Calculations on rhombohedral LiScSe₂ (R3̄m, #166) with r2SCAN shifted to the HSE06 gap yield a real part of the refractive index at 589 nm with the electric field perpendicular to c of 2.90 and a nc(589 nm) of 2.63.

With r2SCAN+U+rVV10 shifted to the HSE06 gap, we obtain for trigonal I₆Mg₂V (P3̄1m, #162) a real part of the refractive index at 589 nm with the electric field perpendicular to c of 2.13 and a nc(589 nm) of 2.07.